4H-SiC (space group P6₃mc, hexagonal), complex of interstitial C and a S-for-C substitution, 4H polytype, charge +1, spin 1/2, on the hexagonal site of C, about C1 symmetry, nucleus: Si with 4 C at 1.73 to 1.89 Å, 1.73 Å from the atom with the most spin by PBEsol on HSE06 geometries (remark: the isotropic part lacks core polarization) => ²⁹Si Fermi contact term 18.7 MHz, ²⁹Si dipolar hyperfine coupling T (A∥ = a_iso + 2T) 0.97 MHz